Task: estimate the r2SCAN meta-GGA result for ordered Sn0.5Si0.5 [No. 216] (temperature: 300).
Answer: largest principal value of the r2SCAN BTE lattice thermal conductivity tensor at 300 K 83.07 W/(m·K), κL (avg., isotopically pure, 300 K, r2SCAN-BTE) 108.39 W/(m·K), four-phonon contribution to the total scattering rate of heat-carrying phonons at 300 K (r2SCAN) 17 %, phonon mean free path at 50% cumulative lattice thermal conductivity at 300 K (BTE, r2SCAN) 760.7 nm, r2SCAN phonon thermal conductivity in the a direction at 300 K from Boltzmann transport theory 83.07 W/(m·K) and κ_lat,b (300 K, BTE, r2SCAN) 83.07 W/(m·K)

Q: What does r2SCAN meta-GGA give for a (110) slab of Hf5BN4 [No. 87]?
A: The vacuum work function is 2.3 eV.

Task: estimate the G0W0@r2SCAN (with r2SCAN's spin-orbit coupling added) result for Si4As2O11 [No. 1].
Answer: computed G0W0+SOC direct band gap 8.37 eV and computed Eg,dir − Eg (G0W0+SOC) 0.09 eV

Q: What does r2SCAN meta-GGA give for the (110) surface of Ta3W2Al [P4/mmm]?
A: The vacuum work function is 4.9 eV.

Q: What does r2SCAN meta-GGA give for MoNaO3 [No. 2]?
A: The density is 4.40 g/cm³, the decomposition energy ΔEd (compound minus competing phases) is 104 meV/atom and the E_coh is 5.13 eV per atom.

Task: estimate the linear response in r2SCAN result for Cr3Si-type OsNb3.
Answer: EPC constant λ calculated with r2SCAN 0.51

Task: estimate the r2SCAN meta-GGA result for V4CdO11 [No. 63].
Answer: net spin moment 0.0 μB per atom

Q: What does r2SCANh give for Nb4BiNaO4F16 [No. 5]?
A: The computed Eg^SOC is 5.16 eV, the density is 4.17 g/cm³ and the decomposition energy ΔEd (compound minus competing phases) is 42 meV/atom.

Task: estimate the GGA-PBEsol result for Ti3Re6Al [Amm2].
Answer: B0 261 GPa

Task: estimate the r2SCAN+U result for Cu3AgNa2O6 [No. 12].
Answer: computed minimum direct band gap 0.49 eV

Q: What does r2SCAN meta-GGA give for TiSc3B8 [No. 69]?
A: The density is 3.86 g/cm³, the decomposition energy ΔEd (compound minus competing phases) is 17 meV/atom, the E_coh is 6.46 eV per atom and the DOS at EF is 0.27 per eV per atom.

Q: What does r2SCAN+rVV10 give for CuAuAs2Te2 [P21/c]?
A: The r2SCAN phonon thermal conductivity in the a direction at 300 K from Boltzmann transport theory is 1.93 W/(m·K), the κ_lat,b (300 K, BTE, r2SCAN) is 0.96 W/(m·K), the c-axis κ_lat at 300 K from first-principles Boltzmann transport (r²SCAN) is 1.91 W/(m·K), the phonon mean free path at 50% cumulative lattice thermal conductivity at 300 K (BTE, r2SCAN) is 47.0 nm, the κL (avg., isotopically pure, 300 K, r2SCAN-BTE) is 1.64 W/(m·K) and the 4-phonon to total scattering rate ratio for heat-carrying modes (phonon BTE, r2SCAN, 300 K) is 12.6 %.